Task: estimate the GGA-PBEsol result for MgSO4 [Cmcm].
Answer: Hill shear modulus 50.61 GPa, Young's modulus (Voigt–Reuss–Hill average) 122.7 GPa, Poisson's ratio (Voigt–Reuss–Hill average) 0.213, longitudinal wave speed c_L in a polycrystal 6.812 km s⁻¹ and v_t (polycrystal) 4.115 km s⁻¹

Q: What does GGA-PBEsol give for IrNi3Ta2 [R-3m]?
A: The Hill shear modulus is 125.4 GPa, the Young's modulus (Voigt–Reuss–Hill average) is 325.8 GPa, the elastic constant C11 is 456.3 GPa, the elastic constant C12 is 181.1 GPa, the elastic constant C13 is 192.3 GPa and the elastic constant C33 is 396.4 GPa.

Q: What does PET-OMAD-S (machine-learned potential) give for Nb3Ti4 [R-3m] (remark: doubtful: it relaxed to a cell whose proportions differ from the given one's by over 8%)?
A: The Hill shear modulus is 8.33 GPa, the Young's modulus (Voigt–Reuss–Hill average) is 24.41 GPa, the elastic constant C11 is 128.8 GPa, the elastic constant C12 is 106.3 GPa, the elastic constant C13 is 105.7 GPa and the elastic constant C33 is 148.1 GPa.

Task: estimate the PET-MAD-S 1.6 (machine-learned potential) result for K2CuCl [Cmcm].
Answer: Hill shear modulus 11.17 GPa, Young's modulus (Voigt–Reuss–Hill average) 27.01 GPa, Poisson's ratio (Voigt–Reuss–Hill average) 0.209, longitudinal wave speed c_L in a polycrystal 3.624 km s⁻¹, v_t (polycrystal) 2.198 km s⁻¹ and θ_D from elastic constants 228.2 K

Q: What does PET-OMat-S (machine-learned potential) give for AgPt2Ta [P4/mmm]?
A: The Hill shear modulus is 36.65 GPa, the Young's modulus (Voigt–Reuss–Hill average) is 103.2 GPa, the elastic constant C11 is 222.6 GPa, the elastic constant C12 is 217.7 GPa, the elastic constant C13 is 134.3 GPa and the elastic constant C33 is 271.7 GPa.

Q: What does SevenNet-l3i5 (machine-learned potential) give for Ga2Ge2O7 [C2/m]?
A: The Hill shear modulus is 51.60 GPa, the Young's modulus (Voigt–Reuss–Hill average) is 138.0 GPa, the Poisson's ratio (Voigt–Reuss–Hill average) is 0.337, the longitudinal wave speed c_L in a polycrystal is 6.414 km s⁻¹, the v_t (polycrystal) is 3.180 km s⁻¹ and the θ_D from elastic constants is 467.6 K.

Task: estimate the SevenNet-0 (machine-learned potential) result for Sn2Pt5Pd [I4/mmm].
Answer: Hill shear modulus 28.27 GPa, Young's modulus (Voigt–Reuss–Hill average) 80.54 GPa, highest Γ-point phonon frequency of the simulation cell 161.1 cm-1, enthalpy of mixing ΔH_mix from the Pm-3m end members Pt3Sn and Pd3Sn -12.45 meV per atom, Poisson's ratio (Voigt–Reuss–Hill average) 0.425 and longitudinal wave speed c_L in a polycrystal 3.630 km s⁻¹

Task: estimate the SevenNet-0 (machine-learned potential) result for K2MgBr2I2 [I4/mmm].
Answer: Hill shear modulus 4.71 GPa, Young's modulus (Voigt–Reuss–Hill average) 12.99 GPa, elastic constant C11 31.17 GPa, elastic constant C12 12.32 GPa, elastic constant C13 11.31 GPa and elastic constant C33 28.04 GPa